First-principles data

gaseous TiCl3(OCH2CF3), name: trichloro(2,2,2-trifluoroethoxo)titanium by G0W0@ωB97X-D3(BJ)//ωB97X-D3(BJ) (remark: not checked against measurements) → binding energy of occupied level 1 (counted from the highest, with levels of like energy grouped) 11.6 eV, binding energy of occupied level 2 (counted from the highest, with levels of like energy grouped) 11.8 eV, binding energy of occupied level 3 (counted from the highest, with levels of like energy grouped) 12.6 eV, binding energy of occupied level 4 (counted from the highest, with levels of like energy grouped) 12.7 eV, binding energy of occupied level 5 (counted from the highest, with levels of like energy grouped) 13.1 eV, binding energy of occupied level 6 (counted from the highest, with levels of like energy grouped) 13.2 eV
gaseous IrH2F, name: fluorodihydridoiridium by G0W0@ωB97X-D3(BJ)//ωB97X-D3(BJ) (remark: not checked against measurements) → binding energy of occupied level 1 (counted from the highest, with levels of like energy grouped) 9.7 eV, binding energy of occupied level 2 (counted from the highest, with levels of like energy grouped) 10.2 eV, binding energy of occupied level 3 (counted from the highest, with levels of like energy grouped) 13.5 eV, binding energy of occupied level 4 (counted from the highest, with levels of like energy grouped) 13.7 eV, binding energy of occupied level 5 (counted from the highest, with levels of like energy grouped) 14.6 eV, binding energy of occupied level 6 (counted from the highest, with levels of like energy grouped) 15.5 eV
gaseous SiF4, name: silicon tetrafluoride by G0W0@ωB97X-D3(BJ)//ωB97X-D3(BJ) → binding energy of occupied level 1 (counted from the highest, with levels of like energy grouped) 16.5 eV, binding energy of occupied level 2 (counted from the highest, with levels of like energy grouped) 17.6 eV, binding energy of occupied level 3 (counted from the highest, with levels of like energy grouped) 19.4 eV
gaseous AsH2I, name: iodoarsine by G0W0@ωB97X-D3(BJ)//ωB97X-D3(BJ) → binding energy of occupied level 1 (counted from the highest, with levels of like energy grouped) 9.4 eV, binding energy of occupied level 2 (counted from the highest, with levels of like energy grouped) 9.8 eV, binding energy of occupied level 3 (counted from the highest, with levels of like energy grouped) 11.0 eV, binding energy of occupied level 4 (counted from the highest, with levels of like energy grouped) 12.5 eV, binding energy of occupied level 5 (counted from the highest, with levels of like energy grouped) 13.6 eV, binding energy of occupied level 6 (counted from the highest, with levels of like energy grouped) 19.6 eV
gaseous CrO2(OH), name: hydroxodioxochromium by G0W0@ωB97X-D3(BJ)//ωB97X-D3(BJ) (remark: not checked against measurements) → binding energy of occupied level 1 (counted from the highest, with levels of like energy grouped) 10.8 eV, binding energy of occupied level 2 (counted from the highest, with levels of like energy grouped) 11.9 eV, binding energy of occupied level 3 (counted from the highest, with levels of like energy grouped) 12.8 eV, binding energy of occupied level 4 (counted from the highest, with levels of like energy grouped) 12.8 eV, binding energy of occupied level 5 (counted from the highest, with levels of like energy grouped) 13.7 eV, binding energy of occupied level 6 (counted from the highest, with levels of like energy grouped) 14.1 eV
gaseous Sr(C5Me5)2, name: bis(pentamethylcyclopentadienyl)strontium by G0W0@ωB97X-D3(BJ)//ωB97X-D3(BJ) → binding energy of occupied level 1 (counted from the highest, with levels of like energy grouped) 7.0 eV
gaseous W(CO)4(SMe2), name: tetracarbonyl(dimethyl sulfide)tungsten by G0W0@ωB97X-D3(BJ)//ωB97X-D3(BJ) (remark: not checked against measurements) → binding energy of occupied level 1 (counted from the highest, with levels of like energy grouped) 7.2 eV, binding energy of occupied level 2 (counted from the highest, with levels of like energy grouped) 7.5 eV, binding energy of occupied level 3 (counted from the highest, with levels of like energy grouped) 7.6 eV, binding energy of occupied level 4 (counted from the highest, with levels of like energy grouped) 10.5 eV, binding energy of occupied level 5 (counted from the highest, with levels of like energy grouped) 12.9 eV, binding energy of occupied level 6 (counted from the highest, with levels of like energy grouped) 13.3 eV
gaseous ZrPhCl3, name: trichloro(phenyl)zirconium by G0W0@ωB97X-D3(BJ)//ωB97X-D3(BJ) (remark: not checked against measurements) → binding energy of occupied level 1 (counted from the highest, with levels of like energy grouped) 9.6 eV, binding energy of occupied level 2 (counted from the highest, with levels of like energy grouped) 10.3 eV, binding energy of occupied level 3 (counted from the highest, with levels of like energy grouped) 11.8 eV, binding energy of occupied level 4 (counted from the highest, with levels of like energy grouped) 12.0 eV, binding energy of occupied level 5 (counted from the highest, with levels of like energy grouped) 12.5 eV, binding energy of occupied level 6 (counted from the highest, with levels of like energy grouped) 12.5 eV
gaseous Re(O)Me, name: methyloxorhenium by G0W0@ωB97X-D3(BJ)//ωB97X-D3(BJ) (remark: not checked against measurements) → binding energy of occupied level 1 (counted from the highest, with levels of like energy grouped) 7.8 eV, binding energy of occupied level 2 (counted from the highest, with levels of like energy grouped) 8.6 eV, binding energy of occupied level 3 (counted from the highest, with levels of like energy grouped) 8.8 eV, binding energy of occupied level 4 (counted from the highest, with levels of like energy grouped) 9.4 eV, binding energy of occupied level 5 (counted from the highest, with levels of like energy grouped) 11.3 eV, binding energy of occupied level 6 (counted from the highest, with levels of like energy grouped) 11.8 eV
gaseous SiMe3(Me-amd), name: (N,N'-dimethylacetamidinato)trimethylsilane by G0W0@ωB97X-D3(BJ)//ωB97X-D3(BJ) → binding energy of occupied level 1 (counted from the highest, with levels of like energy grouped) 8.1 eV, binding energy of occupied level 2 (counted from the highest, with levels of like energy grouped) 9.0 eV, binding energy of occupied level 3 (counted from the highest, with levels of like energy grouped) 10.5 eV, binding energy of occupied level 4 (counted from the highest, with levels of like energy grouped) 11.7 eV, binding energy of occupied level 5 (counted from the highest, with levels of like energy grouped) 11.9 eV, binding energy of occupied level 6 (counted from the highest, with levels of like energy grouped) 13.2 eV
gaseous SiMe3I, name: iodotrimethylsilane by G0W0@ωB97X-D3(BJ)//ωB97X-D3(BJ) → binding energy of occupied level 1 (counted from the highest, with levels of like energy grouped) 9.5 eV, binding energy of occupied level 2 (counted from the highest, with levels of like energy grouped) 10.9 eV, binding energy of occupied level 3 (counted from the highest, with levels of like energy grouped) 11.6 eV, binding energy of occupied level 4 (counted from the highest, with levels of like energy grouped) 13.9 eV, binding energy of occupied level 5 (counted from the highest, with levels of like energy grouped) 14.3 eV, binding energy of occupied level 6 (counted from the highest, with levels of like energy grouped) 14.8 eV
gaseous Zr(NMe2)(OH), name: (dimethylamido)(hydroxo)zirconium by G0W0@ωB97X-D3(BJ)//ωB97X-D3(BJ) (remark: not checked against measurements; a ground state's spin is unsure; spin-contaminated) → binding energy of occupied level 1 (counted from the highest, with levels of like energy grouped) 5.8 eV, binding energy of occupied level 2 (counted from the highest, with levels of like energy grouped) 6.0 eV, binding energy of occupied level 3 (counted from the highest, with levels of like energy grouped) 8.8 eV, binding energy of occupied level 4 (counted from the highest, with levels of like energy grouped) 11.2 eV, binding energy of occupied level 5 (counted from the highest, with levels of like energy grouped) 11.9 eV, binding energy of occupied level 6 (counted from the highest, with levels of like energy grouped) 12.1 eV